According to DD-PBE0 on HSE06 geometries, a defect pair of a Sc-for-Al substitution and an Al vacancy in 2H-AlN (charge -2, spin 1/2, about C1 symmetry, nucleus: Al with 4 N at 1.87 to 1.90 Å, 1.87 Å from the atom with the most spin, the higher in isotropic coupling's size of 2 such) (remark: the isotropic part lacks core polarization) has an isotropic hyperfine parameter a for ²⁷Al of -29.3 MHz and a ²⁷Al anisotropic hyperfine constant b (A∥ = a + 2b) of 1.24 MHz.
According to r2SCAN on HSE06 geometries, a Cr-for-Al substitution in alpha-Al2O3 (charge -2, spin 5/2, about C3 symmetry, nucleus: Al with 6 O at 1.78 to 2.02 Å, 3.01 Å from the atom with the most spin, mean of 3 alike) (remark: the isotropic part lacks core polarization) has an isotropic hyperfine parameter a for ²⁷Al of 0.93 MHz and a ²⁷Al anisotropic hyperfine constant b (A∥ = a + 2b) of 0.67 MHz.